First-principles data

| Crystal | Symmetry | Theory | Interband imaginary permittivity ε″ at 3 eV | Interband imaginary permittivity ε″ at 5 eV |
|---|---|---|---|---|
| hexagonal CeAuIn intermetallic | P6̄2m, no. 189 | r2SCAN | 14 | 6.8 |